{"formula": "HfSiO4", "sg": "I41/amd", "case": "B on Si's site next to B on Si's site, charge -1, spin 1/2, about C1 symmetry, nucleus: O with 1 B at 1.63 Å and 2 Hf at 2.31 to 2.32 Å, with the most spin", "xc": "PBEsol on HSE06 geometries", "remark": "this charge is never the stable one", "a_iso(¹⁷O) [MHz]": -22.6, "A_dip(¹⁷O) (A∥ = A_iso + 2A_dip) [MHz]": -79.5, "¹⁷O NQCC [MHz]": -6.46, "net unpaired spin inside the atomic Voronoi polyhedron [electrons]": 0.540}
{"formula": "an N dangling bond (backed by two Si) with Se in place of the N near the interface of Si3N4 on the polar faces of Al0.25Ga0.75N", "case": "3.3 Å into the amorphous Si3N4 from interface 1, the metal face, (0001), of Al0.25Ga0.75N against Si3N4", "xc": "r²SCAN", "remark": "one site in one model; one charge is only metastable; the glass itself may hold the carrier; the carrier is trapped on other atoms nearby; the same calculation in HSE06 missed its lab check", "thermodynamic charge-state transition energy (+1/0) from the valence band top of Al0.25Ga0.75N [eV]": 0.53}
{"formula": "HfC", "sg": "Fm-3m, cubic", "case": "Ca in solid solution, Δμi ≤ 0 and vacancy E_f ≥ 0 as the only bounds on the rich limits, no limits from other compounds", "xc": "RPBE on r²SCAN geometries", "remark": "the same calculation in r2SCAN missed its lab check; this route is in doubt", "Q (V_Hf mechanism, equilibrium, Hf-rich, from the most stable site) [eV]": 10.78, "equilibrium Ea for Hf-vacancy-assisted diffusion from the ground-state site, C-rich [eV]": 9.66}
{"formula": "substitutional P at the Σ5(210)[001] symmetric tilt grain boundary in fcc Cu", "case": "1 P atom per 0.14 nm² of GB, loaded normal to the GB at 0 K, lateral dimensions fixed, 30-site bicrystal, minimum width 3.6 Å, GB spacing 12 Å, strain relative to the clean bicrystal length, tension positive", "xc": "RPBE", "tensile stress at 0% strain [GPa]": 2.2, "tensile stress at 3% strain [GPa]": 6.1, "tensile stress at 6% strain [GPa]": 9.0, "tensile stress at 9% strain [GPa]": 11.1, "tensile stress at 10.5% strain [GPa]": 11.9, "tensile stress at 11.25% strain [GPa]": 9.9}
{"formula": "gaseous SbBr3", "case": "name: antimony tribromide", "xc": "binary-encounter-Bethe (BEB) theory on G0W0 levels//ωB97X-D3(BJ)", "remark": "not checked against measurements", "kiz (Maxwellian, Te = 2 eV) [m³/s]": 6.3e-16, "kiz (Maxwellian, Te = 3 eV) [m³/s]": 5.1e-15, "kiz (Maxwellian, Te = 5 eV) [m³/s]": 3.1e-14, "kiz (Maxwellian, Te = 10 eV) [m³/s]": 1.5e-13}
{"formula": "bare Si(111), with adatoms and rest atoms (2×2)", "case": "O atom (bonded to H and C, and to Si of the surface) of intact adsorbed MeOH, coverage 0.65 per nm²", "xc": "HSE06 ΔSCF on r²SCAN+rVV10 geometries", "remark": "not checked against measurements; the real surface's full reconstruction is left out; less sure, as electrons probably drifted into a level that the hole pulls down", "O 1s core-electron binding energy shift (ΔCEBE) relative to O bonded to H and C in an isolated methanol molecule [eV]": 0.80}
{"formula": "β-Si3N4(0001) with 6.0 Si-H and 6.0 NH per nm²", "case": "surface Si atom (bonded to 3 N, and to O of the adsorbate; 0.2 Å below the adsorbate-free surface's top heavy atom) beside reacted O2 (turned into HO2 (with H from the slab, on Si)), adsorption density 0.67 nm⁻²", "xc": "r²SCAN ΔSCF on r²SCAN+rVV10 geometries", "remark": "its lab check passed, but had no case like this; other products may be lower", "Si 2p3/2 core-level binding energy (CLBE, from the surface's pre-adsorption vacuum level, aligned to one measured peak) [eV]": 105.90, "Si 2p3/2 core-level shift with respect to the substrate line [eV]": 0.27, "initial-state contribution to the substrate-referenced silicon 2p3/2 binding-energy shift [eV]": 0.00, "ΔBE_final(Si 2p3/2) vs. substrate peak [eV]": 0.27}
{"formula": "antiferrodistortive SrTiO3", "case": "Au atom occupying a Ti lattice site (Au(Ti)), charge -3, atom: Sr with 10 O at 2.54 to 3.13 Å and 1 Au at 2.89 Å, 2.9 Å from the defect", "xc": "r²SCAN", "QTAIM atomic charge of Sr in the ground state [e]": 1.57, "change in Sr Bader charge relative to the perfect crystal [e]": -0.06}
{"formula": "(101) surface of α-cristobalite SiO2 with 4.9 Q³ silanols per nm²", "case": "reaction O-Sn(NMe2)(OH)2* + H2O → O-Sn(OH)3* + HNMe2 (co-reactant's ligand exchange; following O-H* + Sn(NMe2)4 → O-Sn(NMe2)3* + HNMe2 and then O-Sn(NMe2)3* + H2O → O-Sn(NMe2)2(OH)* + HNMe2 and then O-Sn(NMe2)2(OH)* + H2O → O-Sn(NMe2)(OH)2* + HNMe2; the grafted Sn is bonded to one O of the surface), lateral cell size 1.63 nm²", "xc": "transition-state theory on HSE06-D3(BJ)//r²SCAN+rVV10 with a ωB97M-V cluster correction", "remark": "r2SCAN+rVV10 missed its lab check on barriers; the products lie above the transition state", "log10(r/s⁻¹) per free site from the gas at 1 Torr and 300 °C": 4.8, "log10(r/s⁻¹) per free site from the gas at 1 Torr and 400 °C": 4.4, "log10 of the first-order rate constant in s⁻¹ for barrier crossing from the adsorbed state at 100 °C": 9.1, "log10 of the first-order rate constant in s⁻¹ for barrier crossing from the adsorbed state at 200 °C": 9.9, "log10 of the first-order rate constant in s⁻¹ for barrier crossing from the adsorbed state at 300 °C": 10.4, "log10 of the first-order rate constant in s⁻¹ for barrier crossing from the adsorbed state at 400 °C": 10.8}
{"formula": "freestanding (211)-oriented antipolar Pbca Hf0.5Zr0.5O2 thin film with a thickness of 5 cation layers", "case": "indexing cell 10.0 × 5.2 × 5.1 Å, alternate-plane Hf/Zr order, substitution per face: 4 × (2 F for one O) per 90 Å²", "xc": "r²SCAN+rVV10", "remark": "not checked against measurements", "average M–O_3c bond length at the lower-vacuum-level surface [angstrom]": 2.13, "average Bader charge of 3-fold cation-coordinated oxygen at the lower-vacuum-level surface [e]": -1.30, "average M–O_4c bond length at the lower-vacuum-level surface [angstrom]": 2.18, "average Bader charge of 4-fold cation-coordinated oxygen at the lower-vacuum-level surface [e]": -1.34}
{"formula": "anatase (TiO2)", "case": "vanadium atom occupying a Ti lattice site, charge 0, spin 1/2, about Cs symmetry, nucleus: Ti with 6 O at 1.90 to 1.99 Å, 3.01 Å from the atom with the most spin, mean of 2 alike", "xc": "HSE06", "net unpaired spin inside the atomic Voronoi polyhedron [electrons]": 0.004, "s contribution to the site's PAW-sphere spin magnetisation [electrons]": 0.001, "integrated p spin density inside the atomic PAW sphere [electrons]": 0.001, "atomic d spin population ρd (PAW sphere) [electrons]": 0.003}
{"formula": "hydroxylated m-HfO2(-111) surface (OH coverage: 2.3 nm⁻² terminal, 2.3 nm⁻² bridging)", "case": "band of the skeletal bend at C bonded to Mo and O (mixed with the skeletal bend at Mo bonded to five C and O; skeletal bend at O bonded to C and Hf; the highest in wavenumber of 4 such; 2 modes per cell) at the reacting site after the step Mo(CO)6 → Mo(CO)5* + CO, A_cell = 1.3 nm²", "xc": "r²SCAN+rVV10", "remark": "such values missed their lab check in r2SCAN+rVV10; the product may have lower forms", "intensity-weighted centroid of the harmonic frequencies [cm⁻¹]": 548, "ω_harm (D in place of H) [cm⁻¹]": 548}